{"compound": "interstitial H near the interface of SiO2 on the polar faces of 4H-SiC (model 3)", "system": "2.4 Å into the amorphous SiO2 from interface 2, the C face, (000-1), of 4H-SiC against SiO2, bonded to 1 O at charge +1, bonded to 1 O at charge -1", "method": "hybrid DFT (HSE06)", "remark": "one site in one model; includes a wider rearrangement of the stack; its rebonding leaves an atom further out short of a bond; involves a charge that breaks a bond of the interface's own; the H stays a proton, with its electrons on the stack's own atoms; this method missed its lab check", "transition level above valence band of 4H-SiC (0/-1) [eV]": 1.94, "transition level below conduction band of 4H-SiC (0/-1) [eV]": 1.19, "transition level above valence band of amorphous SiO2 (0/-1) [eV]": 4.51, "transition level below conduction band of amorphous SiO2 (0/-1) [eV]": 2.96}